Task: estimate the r²SCAN result for Ca5Zn4Ge in P4/mmm.
Answer: B0 39 GPa

Task: estimate the r²SCAN result for Ti3GaC in Pm-3m.
Answer: B0 164 GPa

Q: What does r²SCAN give for Ti3PdN in Imma?
A: The B0 is 196 GPa.

Q: What does r²SCAN give for TiNbZn2 in P4/mmm?
A: The B0 is 134 GPa.